First-principles data

1. Ni3Sn4 in C2/m, no. 12, (001)-oriented surface, 9.9 Å slab: DFT (LDA) mean density of states in a window of roughly ±0.2 eV centred on EF 0.549 states/eV per atom
2. titanium monosilicide (TiSi) in Cmmm, no. 65, (010)-oriented surface, 10.3 Å slab: DFT-PBEsol mean density of states in a window of roughly ±0.2 eV centred on EF 0.714 states/eV per atom
3. GST124 (GeSb2Te4) in R-3m, no. 166, (10-11)-oriented surface, 7.3 Å slab: PBE+rVV10L mean density of states in a window of roughly ±0.2 eV centred on EF 0.504 states/eV per atom
4. WRu3 in P63/mmc, no. 194: DFT (LDA) mean density of states in a window of roughly ±0.2 eV centred on EF 1.007 states/eV per atom
5. BaCo2As2 in I4/mmm, no. 139, (101)-oriented surface, 7.4 Å slab: PW91 (remark: doubtful) mean density of states in a window of roughly ±0.2 eV centred on EF 0.634 states/eV per atom
6. Pt2Mo-type VNi2 in Immm, (001) surface, 15.0 Å film: DFT-r2SCAN mean density of states in a window of roughly ±0.2 eV centred on EF 1.056 states/eV per atom
7. PtNiGe2 in Pmn21, (100) surface, 7.2 Å film: WC mean density of states in a window of roughly ±0.2 eV centred on EF 0.470 states/eV per atom
8. Ta2NbC3 in P-62m, no. 189, (10-11)-oriented surface, 10.0 Å slab: optB88-vdW mean density of states in a window of roughly ±0.2 eV centred on EF 0.379 states/eV per atom
9. Th2SiGe in Pmc21, (010) surface, 17.6 Å film: r2SCAN+rVV10 mean density of states in a window of roughly ±0.2 eV centred on EF 0.712 states/eV per atom
10. diniobium carbide (Nb2C), (10-10)-oriented film, ~8 Å thick, outermost Nb replaced by Ta: DFT-PBE mean density of states in a window of roughly ±0.2 eV centred on EF 0.954 states/eV per atom
11. WMo2 in Fmmm, no. 69, (001)-oriented surface, 6.6 Å slab: DFT-r2SCAN mean density of states in a window of roughly ±0.2 eV centred on EF 0.850 states/eV per atom
12. 3R-calcium disilicide in R-3m, no. 166, (10-11)-oriented surface, 9.7 Å slab: DFT (LDA) mean density of states in a window of roughly ±0.2 eV centred on EF 0.529 states/eV per atom